Calculated properties

Cu$_{2}$BeSiTe$_{3}$Se(111) (P1)
functional: DFT (r2SCAN)
remark: may be polar
γ$_{surf}$: 0.42 J/m²

CsYO$_{2}$ (P6$_{3}$/mmc)
functional: DFT (r2SCAN)
net spin moment: 0.00 μ_B/atom